DFT results

Compound  Case  Theory  Remark  Result
wurtzite AlN with Hf on 2.08% of the cation sites and C on 2.08% of the anion sites  stress-free, one quasi-random Al47HfCN47 cell, single domain  r2SCAN+rVV10  this method missed its lab check  piezo coefficient d33 6.1 pm/V; piezo coefficient d31 -2.4 pm/V; piezo coefficient d15 -2.4 pm/V; effective piezoelectric coefficient d33,f of a clamped film along c 4.70 pm/V
glassy HfO2  reaction Hf-O + HBr → Hf-Br + H-O of one molecule with one Hf-O bond, at one 2.12 Å bond picked as typical, with the attacked Hf bonded to 6 O, and the leaving O to 4 Hf at angles of 89°, 102° and 137° to the bond  PBE0-D3(BJ) on r2SCAN+rVV10 geometries  a learned potential made the glass; the molecule falls apart with no barrier  calculated Γ–Γ gap of the periodic cell in the product configuration 5.55 eV
pristine tungsten (110) substrate  N atom (in C8H23N4Ti; bonded to 2 C and Ti, and to W of the surface; one of 3 alike) of reacted Ti(NMe2)4 (split into C8H23N4Ti (on W) and H (on W)), coverage 0.88 per nm²  r2SCAN+rVV10  other products may be lower  min. N-C bond distance 1.44 Å; longest N-C bond distance 1.46 Å; nitrogen–titanium bond length 2.01 Å; nitrogen–tungsten bond distance to the surface 2.21 Å; vertical distance above the highest heavy atom of the adsorbate-free surface 2.4 Å
amorphous SiO2 of low density  one H2 molecule, at one cell's bottleneck, in a ring of 9 Si and 9 O atoms, centred 2.68 Å from the nearest atom of the undisturbed glass, closest contact H to O 2.52 Å, at the transition state  r2SCAN+rVV10  the glass is a bond-switching model; one of the path's saddles is unconfirmed, so the barrier may be too low  total Bader charge of the molecule 0.00 e; internuclear distance of the molecule's bond 0.744 Å; maximum atomic displacement of the glass 0.06 Å; energy cost of deforming the glass 0.01 eV
non-crystalline InGaZnO4  O atom (neighbours Zn at 1.99 Å (which has 5 O), In at 2.03 Å (5 O), In at 2.05 Å (5 O); 1.57 Å from the defect) at an O vacancy (charge +1; the missing O was bonded to 3 In and 1 Ga; nearest metals In at 2.0 Å, In at 2.1 Å, In at 2.4 Å, Ga at 2.4 Å and Ga at 2.9 Å)  LAK on r2SCAN geometries  a learned potential made the glass; this form is never the stable one in HSE06  spin-up minus spin-down s-electron count in the atomic PAW sphere 0.007 electrons; p spin population ρ_p inside the atom's PAW sphere 0.062 electrons
8-monolayer-thick WS2 film with AbA BcB CaC AbA BcB CaC AbA BcB stacking order  sites lettered from the bottom, anions in capitals  rev-vdW-DF2 with spin-orbit coupling  not checked against measurements  vacuum-aligned VBM at Γ (upper-side vacuum) -5.447 eV; wavefunction weight on layer 1 from the bottom at the valence band edge E_v 0.00 %; wavefunction weight on layer 2 from the bottom at the valence band edge E_v 0.00 %; wavefunction weight on layer 3 from the bottom at the valence band edge E_v 0.00 %; wavefunction weight on layer 4 from the bottom at the valence band edge E_v 2 %; wavefunction weight on layer 5 from the bottom at the valence band edge E_v 9 %
amorphous In-Ga-Zn oxide (In:Ga:Zn = 4:1:1)  Ga atom (bonded to 5 O at 1.90 to 2.07 Å), defect-free, quenched sample 4  r2SCAN with semicore states  such values missed their lab check; a learned potential made the glass  ⁷¹Ga quadrupole coupling C_Q (eQV_zz/h) -12.4 MHz
Cp/IrAl(110) (Al/Ir-terminated)  1.79 nm² cell  optB88-vdW//rev-vdW-DF2  not checked against measurements; lies above a mixture of thinner and denser layers in rev-vdW-DF2  E_f per adsorbate at 3.4 nm⁻² (average, referenced to CH4(g) and H2(g)) 5.16 eV
gas-phase dissociative electron attachment e⁻ + HCOF → FCO⁻ (much stretched) + H  -  B2GP-PLYP-D3(BJ)//ωB97X-D3(BJ)  not checked against measurements  thermochemical reaction threshold ΔE(0 K) 1.91 eV
Si(110) covered with hydrogen except at the reacting site  band of the antisymmetric deformation of CH3 bonded to Si (2 modes per cell) at the reacting site before the step SiH2CH3* → SiH* + CH4(g) (at two bonded surface atoms (Si-SiH2CH3 and Si-H)), 1.3 nm² cell  r2SCAN+rVV10  -  intensity-weighted band center in the harmonic approximation 1443 cm⁻¹; ν̃_harm with H replaced by ²H 1041 cm⁻¹
0.5 ML O(3-fold hollow)/Mo(110)-(2×1)  surface Mo atom (bonded to 2 O and 10 Mo, and to Cl of the adsorbate; 1.1 Å below the adsorbate-free surface's top heavy atom) beside reacted SiMe3Cl (split into C3H9Si (on O) and Cl (on Mo)), coverage 0.89 per nm²  RPBE ΔSCF on r2SCAN+rVV10 geometries  its lab check passed, but had no case like this; other products may be lower  Mo 3d5/2 core-level binding energy relative to E_F (calibrated against one experimental peak) 228.27 eV; Mo 3d5/2 binding energy shift relative to the substrate peak 0.37 eV
gas-phase reaction Sb(nPr)3 → Sb(nPr)2 + nPr  -  PBE0-D3(BJ)  -  bond dissociation energy at 298 K (as an enthalpy) 229.8 kJ/mol; reaction entropy change at 298 K, 1 bar 204 J/(mol K)
Ca-substituted perovskite BaTiO3 (7 Ca on Ba sites per 8 formula units)  one quasi-random cell, stress-free, space group Pm, pseudocubic axes a ≤ b ≤ c, single domain at 0 K and fixed strain  DFT-LDA  the same calculation in r2SCAN+rVV10 missed its lab check; the cell is polar, so this may be a frozen ferroelectric's response  directionally averaged static relative permittivity ε_r 96.5; total (electronic + ionic) dielectric constant along a 167; b-axis static dielectric constant 56.8; static permittivity ε_c 65.8
Rh substituting for Mo in amorphous Mo2C  mean over sites  PBEsol on r2SCAN geometries  not checked against measurements; a learned potential made the glass; sites were chosen for an easy hop of the host's atom  binding energy with an adjacent molybdenum vacancy, positive when binding is favorable 0.22 eV; barrier to jump into a neighbouring Mo vacancy 0.68 eV; relative activation energy for vacancy hopping vs Mo (barrier difference less binding) -0.34 eV
Hf0.5Zr0.5O2 (monoclinic, P21/c)  clamped to the polar phase's (111) plane at +2% biaxial strain, in its own lowest orientation, one quasi-random Hf16Zr16O64 cell  DFT (PBEsol)  not checked against measurements  average clamped static dielectric constant 20.7; static ε_zz at fixed strain, z along the film normal, the long axis at about 55° and the twofold axis at about 55° to z, and z within the obtuse angle 21.3; mean electronic dielectric constant 5.30; ε_min^S (static, smallest principal value) 17.1; intermediate principal value of the clamped static dielectric tensor 22.0; highest principal component of the static clamped-strain permittivity 23.0
gaseous SiHMe2  name: hydridodimethylsilicon  r2SCAN-D4//ωB97X-D3(BJ)  not checked against measurements  vertical ionization energy 7.79 eV; AIE 6.84 eV; vertical electron affinity 0.19 eV; anion VDE 1.28 eV